First-principles data

When a C atom (in C8H21N2Sn; bonded to 3 H and N; one of 4 alike) of the adsorbed product of the step O-H* + Sn(tBu)(NMe2)3 → O-Sn(tBu)(NMe2)2* + HNMe2 on α-cristobalite SiO2(101) with 4.9 single silanols per nm² (coverage 0.61 per nm²) is calculated with r2SCAN ΔSCF on r2SCAN+rVV10 geometries (remark: not checked against measurements; the product may have lower forms), the core-level C 1s binding-energy shift (relative to C bonded to 3 H and N in gaseous Sn(tBu)(NMe2)3) is 0.52 eV, the initial-state part of the C 1s shift (relative to C bonded to 3 H and N in gaseous Sn(tBu)(NMe2)3) is 1.13 eV and the final-state (screening) part of the C 1s shift (relative to C bonded to 3 H and N in gaseous Sn(tBu)(NMe2)3) is -0.61 eV. We ran r²SCAN on a Sr–Sr defect pair (Sr_Hf–Sr_Hf) in ordered Hf0.5Zr0.5O2 in Pc, no. 7 (polar orthorhombic phase, alternating Hf/Zr (001) layers, charge state -2) and found that its Bader atomic charge at a single O site (distance to defect centre: 4.0 Å) is -1.33 e and its average net Bader charge of 2 oxygen atoms at a distance of 4.2 Å from the defect centre is -1.34 e. We ran r2SCAN+rVV10 on a gain peak (mostly the rock of CH3 bonded to N; the 3rd highest in wavenumber of 3 such) in the infrared difference spectrum (after less before, reacting groups only, field normal to the surface, 20 cm-1 line width) of the step C-H* + Hf(NMe2)4 → C-Hf(NMe2)3* + HNMe2 on diamond(111), with one H on each top C atom (0.9 nm² cell) (remark: not checked against measurements; the product may have lower forms) and found that its integrated absorption intensity A gained per cell, as for one IR line of equal height is 1.3 km/mol. When the removal of one surface atom as GaH3(g) on H-covered GaAs(110) at a coverage of 8.9 H atoms/nm², starting from the clean surface (lateral cell area of 1.35 nm²) is calculated with RPBE//r2SCAN+rVV10 (remark: not checked against measurements; an upper bound), the energy of removal at the most favourable site found, using surface ligands where any are needed is 3.50 eV. We ran r²SCAN on an O atom (bonded to 4 Ga; 2.63 Å from the defect) at an O vacancy (charge 0; the missing O was bonded to 1 In, 2 Ga and 1 Zn; nearest metals In at 1.6 Å, Ga at 1.7 Å, Ga at 2.3 Å, Zn at 2.8 Å and Ga at 3.4 Å) in a-In–Ga–Zn–O with cation ratio In:Ga:Zn = 2:3:1 (remark: such values missed their lab check; a learned potential made the glass; the sign means little, as η is near 1) and found that its nuclear quadrupole coupling constant C_Q of ¹⁷O is 3.44 MHz and its η_Q is 0.99. We ran LAK on r2SCAN geometries on c-BN:O (F-43m) with O_N on 6.25% of N sites, 5.3×10²¹ cm⁻³ (periodic dopants in the neutral charge state, lattice vectors of the r2SCAN-relaxed undoped host, spin-orbit effects omitted) (remark: not checked against measurements) and found that its penetration of the Fermi level into the conduction band of the impurity-free host with as many electrons in a uniform positive background is 1.112 eV. When P on In's site (charge 0; 0.4 Å into the InP from the interface; nearest its centre are P at 0.0 Å, O at 1.5 Å and O at 1.7 Å) in a stack of Al2O3 on InP(001) with In termination is calculated with PBEsol on HSE06 geometries (remark: atoms' shifts narrowly missed their lab check; one small model of the interface; this charge may be bound only by the small cell), the initial-state Al 2p binding energy shift due to the defect, for a single atom 3.2 Å from the defect centre is 0.59 eV, the initial-state O 1s binding energy shift due to the defect, for a single atom 3.3 Å from the defect centre is 0.16 eV, the defect-induced O 1s XPS binding energy shift in the initial-state approximation for the one atom of the lower-valued of 2 types located 3.5 Å from the center of the defect is -0.02 eV, the initial-state O 1s BE shift due to the defect for the atom with the higher of 2 distinct values 3.5 Å from its center is 0.25 eV, the initial-state In 3d binding energy shift due to the defect, for a single atom 3.6 Å from the defect centre is 0.56 eV and the initial-state In 3d binding energy shift due to the defect, for a single atom 3.7 Å from the defect centre is 0.09 eV. When Cu–CH3C(O)CHC(CH2)O bond scission in Cu(CH3C(O)CHC(CH2)O)* on the Al/Cu-terminated (101) surface of θ-CuAl2, giving Cu* + CH3C(O)CHC(CH2)O* is calculated with harmonic transition-state theory on optB88-vdW//rev-vdW-DF2 (remark: the same calculation in rev-vdW-DF2 missed its lab check on barriers; no saddle, as the path falls straight to the products), the log10 of the forward rate coefficient in s⁻¹ at 200 °C is 10.6, the log10 of the forward rate coefficient in s⁻¹ at 300 °C is 10.9, the log10 of the forward rate coefficient in s⁻¹ at 400 °C is 11.2 and the log10 of the reverse rate constant in s⁻¹ at 300 °C, per site at unit coverages is 8.5. We ran ωB97M-V/SMD//B3LYP-D4 on the aqueous cleavage of the Si-H bond of SiH2(SiH3)-H (a cluster model of silicon) by acid hydrolysis with H3O⁺ (3 further explicit waters, etchant at 1 mol/L, direct path with no adduct) (remark: this method missed its lab check; probably too high, as the hydronium must stay beside the bond) and found that its E_el(reactant complex) − E_el(separated reactants) is -16.5 kJ/mol and its TS ΔE_el vs. isolated reactants (Si-O forming, Si-H breaking, 2 H transfers) is 78.3 kJ/mol. We ran LAK with a full core hole on r2SCAN geometries on an O atom (neighbours Zn at 1.98 Å (which has 4 O), Zn at 2.04 Å (4 O), Zn at 2.06 Å (4 O), In at 2.17 Å (6 O)) in amorphous In-Zn-O with In:Zn = 1:2 (pristine, quenched model 7, 1 eV broadening, energies calibrated against the measured ZnO peak) (remark: not checked against measurements; a learned potential made the glass) and found that its O K-edge absorption intensity at the top of peak 1 of 3 (as a cross section) is 0.91 Mb, its maximum cross-section σ_max of O K-edge absorption peak 2 of 3 is 1.01 Mb and its O K-edge absorption cross section at the 3rd of 3 peaks is 0.43 Mb. When a Co-for-Sn substitution in ordered inverse spinel zinc orthostannate in P4_122, no. 91 is calculated with DD-RSH-CAM (remark: this charge state isn't settled), the shortest Co–O bond length, q = +3 is 1.85 Å, the off-centre displacement of the Co atom at charge +3 is 0.64 Å, the shortest Co–O bond length, q = +1 is 1.93 Å, the off-centre displacement of the Co atom at charge +1 is 0.13 Å, the shortest Co–O bond length, q = 0 is 1.89 Å and the off-centre displacement of the Co atom at charge 0 is 0.11 Å. We ran r²SCAN on an additional He atom in a-Ru50Ta50 (single model, ground-state site, neighbours Ta (1.89 Å), Ta (2.22 Å), Ru (2.37 Å), ZPE not included) (remark: not checked against measurements; a learned potential made the glass) and found that its solution energy at the most stable site per atom, from He gas is 2.85 eV.